Computed values

Ti4ZnGeC2 [P-6m2]
functional: PET-MAD-S 1.6 (machine-learned potential)
bulk modulus: 140 GPa

Li2MgPb [Fm-3m]
functional: DFT (LDA)
bulk modulus: 37 GPa

SrMg2Tl [P4/mmm]
functional: PET-MAD-S 1.6 (machine-learned potential)
remark: doubtful: it relaxed to a cell whose proportions differ from the given one's by over 8%
bulk modulus: 29 GPa

Li2TaAsO6 [R3]
functional: MACE-MPA-0 (machine-learned potential)
bulk modulus: 147 GPa

copper
functional: PBE+SOC
bulk modulus: 146 GPa
lab value: bulk modulus 140 GPa (293 K, soft)

CdHgZn6S8 [P3m1]
functional: PET-OMAD-S (machine-learned potential)
bulk modulus: 70 GPa

CsCl-type AgLi [Pm-3m]
functional: PBE+D3(BJ)
bulk modulus: 54 GPa

NbRuSi [F-43m]
functional: DFT-PBEsol
bulk modulus: 199 GPa

HfZr4WN6 [Pm]
functional: MACE-MPA-0 (machine-learned potential)
bulk modulus: 266 GPa

HgCdSeTe [R3m], lattice parameters set to HgZnSeTe values
functional: DFT-PBE
bulk modulus: 62 GPa

L12 Pt3Fe [Pm-3m]
functional: SevenNet-0 (machine-learned potential)
remark: not the ground state
bulk modulus: 262 GPa

SnGe [P6_3/mmc]
functional: WC
bulk modulus: 56 GPa